Calculated properties

formula & case & functional & remark & formation energy at the electrode's Fermi level (against O2 molecules) [eV] & scavenging energy to move this site's O into the electrode (negative if favourable) (on an inner site of the electrode's N, which is pushed towards the interface or into it) [eV] & scavenging energy to move this site's O into the electrode (negative if favourable) (in a vacancy of N that the electrode already has) [eV] & energy to move this site's O to the nearer interface (negative if favourable) [eV] \\
\hline
oxygen vacancy in TiN(001)/m-HfO2(010)/TiN(001) stack with 7.5 extra O atoms per nm² & 9.2 Å from the electrode's outer plane at interface 2, in the monoclinic HfO2, at a site bonded to 3 Hf, 9.4×10¹³ per cm² & DFT-HSE06 & one site in one model; not checked against measurements & 6.00 & 5.42 & 1.25 & 3.73 \\